First-principles data

revPBE0 predicts that stannite-type Cu2CdSnTe4 (-1.6% uniaxial strain along [001]) has a theoretical band gap of 1.4 eV.